| Formula | Method | Remark | Result |
|---|---|---|---|
| Pna21 ZnGeN2(100) on P21/c HfO2(10-1) | r2SCAN+rVV10 | - | work of separation 2.16 J/m²; shortest distance across 1.77 Å; interface dipole -0.07 eV |
| I-42d CuBSe2(110) on P-421m AgYTe2(100) | r2SCAN+rVV10 | - | work of separation 0.29 J/m²; shortest distance across 2.30 Å; interface dipole -0.46 eV |
| SnTe(111) on Cu$_2$MgSiSe$_4$(010) | r2SCAN+rVV10 | - | work of separation 0.30 J/m²; shortest distance across 2.60 Å; interface dipole -0.18 eV |
| FePt(001) on MgAl$_2$O$_4$(110) | r2SCAN+rVV10 | this method failed a lab check: work of separation | work of separation 1.61 J/m² |
| Mo(110) on YAg(110) | r2SCAN+rVV10 | - | work of separation 3.30 J/m²; shortest distance across 2.88 Å; contact potential 1.38 eV |
| Bi(0001) on HfO2(101) (tetragonal zirconia structure) | r2SCAN+rVV10 | this method failed a lab check: a work of adhesion's change between two substrates | work of separation 0.34 J/m²; work of adhesion (at most twice the metal's surface energy) 0.34 J/m²; contact angle 84 degrees |
| Fm-3m Th(111) on P21/m MoTe2(001) | r2SCAN+rVV10 | - | work of separation 1.76 J/m²; shortest distance across 3.15 Å; contact potential -1.17 eV |
| Mg$_2$NF(001) on Ca$_2$Si(100) | r2SCAN+rVV10 | - | work of separation 1.08 J/m²; shortest distance across 2.33 Å; interface dipole 0.23 eV |
| I4/mmm Ba2ZrS4(101) on R-3m SnSb2Te4(0001) | r2SCAN+rVV10 | - | work of separation 0.28 J/m²; shortest distance across 2.99 Å; interface dipole -0.38 eV |
| Au(111)/tugarinovite-structured WO$_2$(111) | r2SCAN+rVV10 | - | work of separation 1.39 J/m²; work of adhesion (at most twice the metal's surface energy) 1.39 J/m²; contact angle 82 degrees; spacing 2.25 Å |
| Mg(0001)/Ta-terminated ε-Fe2N-structured Ta$_2$N(10−11) | r2SCAN+rVV10 | - | work of separation 2.92 J/m²; work of adhesion (at most twice the metal's surface energy) 1.33 J/m²; contact angle 0 degrees; spacing 1.56 Å |
| Ag$_2$SO$_4$(001) on Tl$_2$BeF$_4$(100) | r2SCAN+rVV10 | - | work of separation 0.48 J/m²; shortest distance across 2.35 Å; interface dipole 0.98 eV |
| SiC(111)B (F-43m) on WS$_2$(0001) | r2SCAN+rVV10 | - | work of separation 0.60 J/m²; shortest distance across 2.31 Å; interface dipole 0.60 eV |
| P(010) on hexagonal GaN(11-20) | r2SCAN+rVV10 | - | work of separation 0.48 J/m²; shortest distance across 1.76 Å; interface dipole 0.02 eV |
| Ag(100) on OsSi(100) | r2SCAN+rVV10 | this method failed a lab check: work of separation | work of separation 2.40 J/m² |
| Pnma Ca2SiO4(100) on P-4m2 InGaP2(100) [zincblende (110)] | r2SCAN+rVV10 | - | work of separation 0.60 J/m²; shortest distance across 2.28 Å; interface dipole -2.09 eV |